Computed values

RuB2 [Pmmn], dilute Cu solute / r2SCAN / Ru-site substitutional solution enthalpy of Cu: 1.85 eV / ΔH_sol(Cu on Ru site) at saturation: 1.85 eV / relaxation volume of Cu on the Ru site: -1.5 Å3 / Eb(Cu_Ru–vacancy): 0.17 eV